Calculated properties

Q: What does DFT (r2SCAN) give for monoclinic Pd8V2Ti [C2/m]?
A: The modulus of the vanadium nuclear quadrupole coupling e²Qq/h is 1.17 MHz and the highest V NQR frequency is 0.235 MHz.

Q: What does DFT (r2SCAN) give for antifluorite Na2S [Fm-3m]?
A: The shear modulus is 19.7 GPa, the elastic modulus is 48.8 GPa, the Poisson's ratio (μ) is 0.24, the density ρ is 1.88 g/cc, the K is 30.9 GPa and the A^U is 0.00.
In the lab, it shows a density of 1.856 g/cm³ (293 K) and a bulk modulus of 49.4 GPa (antifluorite, isothermal, literature value used as model input).

Q: What does r2SCAN+U give for triclinic Ti19O30 [P1]?
A: The elastic modulus c45 is 1.8 GPa, the elastic modulus c46 is 6.4 GPa and the elastic modulus c56 is -5.2 GPa.

Q: What does r2SCAN+U+rVV10 give for monoclinic V3In2Cl8 [C2/m]?
A: The effective mass of holes at 5° to the bc-plane normal is 7.4 m_0, the m* of holes at 5° from the c-axis is 11 m_0 and the hole effective mass along b is 24 m_0.

Q: What does r2SCAN+U give for rhombohedral CaMnSe2O8 [R-3]?
A: The in-plane (ab) electron effective mass is 0.45 m_0 and the electron effective mass me* along the c direction is 0.55 m_0.

Task: estimate the DFT (r2SCAN) result for monoclinic Au3CaSi2 [C2/m].
Answer: worst-axis resistivity scaling figure of merit ρ0 × λ 30.1 ×10⁻¹⁶ Ω m²

Task: estimate the DFT (r2SCAN) result for orthorhombic Na2SbSO4F3 [Cmce].
Answer: elastic modulus c44 25.1 GPa, elastic modulus c55 8.3 GPa and elastic modulus c66 16.9 GPa

Q: What does DFT (r2SCAN) give for tetragonal Ir2Y2Ca [P4/mbm]?
A: The worst-axis resistivity scaling figure of merit ρ0 × λ is 33.2 ×10⁻¹⁶ Ω m².

Q: What does DFT (r2SCAN) give for orthorhombic CoMgSc [Cmcm]?
A: The spontaneous magnetization is 0.16 T and the spin polarization P at the Fermi energy is 5 %.

Q: What does r2SCAN+U give for orthorhombic CoNi3F8 [C222]?
A: The separation of the two highest valence bands in the VBM spin channel is 0.00 eV and the energy separation between the spin-up and spin-down valence-band maxima is 0.69 eV.

Q: What does r2SCAN shifted to the HSE06 gap give for trigonal WVRbO6 [P312]?
A: The long-wavelength index of refraction is 2.10, the high-frequency dielectric constant is 4.42, the n(589 nm) is 2.21, the Δn (long-wavelength limit) is 0.190, the 589 nm birefringence is 0.242 and the Abbe value is 13.

Task: estimate the DFT (r2SCAN) result for Ag8Zn2Sn [P2/m].
Answer: distance between the nearest silver and zinc atoms 2.65 Å and distance between the nearest silver and tin atoms 2.82 Å